{"compound": "Mg3Rh2H12", "space_group": "Pn-3, no. 201", "method": "r2SCAN", "remark": "the crystal is unstable", "decomposition energy per H2 released [eV per molecule]": 0.28}
{"compound": "ScIrH6", "space_group": "R-3m, no. 166", "method": "r2SCAN", "remark": "the crystal is unstable", "decomposition energy per H2 released [eV per molecule]": -0.54}
{"compound": "RbK3Na2Al2H12", "space_group": "Pn-3m, no. 224", "method": "r2SCAN", "decomposition energy per H2 released [eV per molecule]": 1.11, "mass loss as H2 in the first decomposition step [%]": 3.20}
{"compound": "MgNi2H3", "space_group": "I4/mmm, no. 139", "method": "r2SCAN", "remark": "the crystal is unstable", "decomposition energy per H2 released [eV per molecule]": 0.19}
{"compound": "KAlH4", "space_group": "Pnma", "method": "r2SCAN", "decomposition energy per H2 released [eV per molecule]": 0.50, "mass loss as H2 in the first decomposition step [%]": 2.16}
{"compound": "Sc7Pd3H8", "space_group": "P4/mmm", "method": "r2SCAN", "decomposition energy per H2 released [eV per molecule]": 2.06, "mass loss as H2 in the first decomposition step [%]": 0.94}
{"compound": "LaH2", "space_group": "Pnma, no. 62", "method": "r2SCAN", "remark": "the crystal is unstable", "decomposition energy per H2 released [eV per molecule]": 1.75}
{"compound": "CaY3H8", "space_group": "Pm-3m, no. 221", "method": "r2SCAN", "remark": "the crystal is unstable", "decomposition energy per H2 released [eV per molecule]": 1.76}
{"compound": "CaPtH6", "space_group": "F-43m, no. 216", "method": "r2SCAN", "decomposition energy per H2 released [eV per molecule]": 0.31, "mass loss as H2 in the first decomposition step [%]": 0.84}
{"compound": "KGaH4", "space_group": "Pnma, no. 62", "method": "r2SCAN", "decomposition energy per H2 released [eV per molecule]": 0.31, "mass loss as H2 in the first decomposition step [%]": 1.79}
{"compound": "alpha-LiAlH4", "space_group": "P2_1/c, no. 14", "method": "r2SCAN", "remark": "the crystal is unstable", "decomposition energy per H2 released [eV per molecule]": 0.06}
{"compound": "Mg2WH8", "space_group": "I-42m, no. 121", "method": "r²SCANh", "decomposition energy per H2 released [eV per molecule]": 0.28, "mass loss as H2 in the first decomposition step [%]": 1.68}
{"compound": "ε-ZrH2", "space_group": "I4/mmm", "method": "r2SCAN", "decomposition energy per H2 released [eV per molecule]": 1.85, "mass loss as H2 in the first decomposition step [%]": 1.08}
{"compound": "PrY3H6", "space_group": "R-3m, no. 166", "method": "r²SCANh", "remark": "the crystal is unstable", "decomposition energy per H2 released [eV per molecule]": 2.34}